DFT results

Task: estimate the r²SCAN-D4/SMD//B3LYP-D4 result for the aqueous cleavage of the Si-H bond of Si(OH)-H on an edge of a ten-atom cage cut from silicon and capped with H, as on a (100) face (a cluster model of silicon) by HF2⁻ with NH4⁺ (3 further explicit waters, etchant at 1 mol/L, its parts already together, direct path with no adduct) (remark: this method missed its lab check).
Answer: ΔG(separated reactants → reactant complex) at 25 °C 19.9 kJ/mol, free energy barrier measured from the isolated reactants at 25 °C for forming Si–F and breaking Si–H with 2 H transfers 78.7 kJ/mol and Gibbs free energy of the product complex relative to the separated reactants at 25 °C -67.3 kJ/mol

Q: What does ωB97M-V/SMD//B3LYP-D4 give for the reaction of Si(OH)2F-NHSiH3 (Si3N4 cluster model) with two HF in water to break the Si–N bond (3 further explicit waters, etchant at 1 mol/L, its parts already together, associative path) (remark: this method missed its lab check)?
A: The ΔG(separated reactants → reactant complex) at 25 °C is 20.5 kJ/mol, the activation free energy from the separated reactants to the first transition state (Si–F bond formation) at 25 °C is 39.7 kJ/mol, the Gibbs free energy of the intermediate (adduct) relative to the separated reactants at 25 °C is -13.7 kJ/mol, the free energy of the second transition state (Si–N bond breaking) relative to the isolated reactants at 25 °C is -4.9 kJ/mol and the Gibbs free energy of the product complex relative to the separated reactants at 25 °C is -64.3 kJ/mol.